Calculated properties

Q: What does LDA give for YSc3Al4Si4 in Cm (remark: doubtful: it includes the strain energy of another functional's geometry)?
A: The ΔEf is -0.64 eV atom⁻¹.

Task: estimate the LDA result for GeMoTe3 in R-3, #148 (remark: doubtful: it includes the strain energy of another functional's geometry).
Answer: ΔEf 0.18 eV atom⁻¹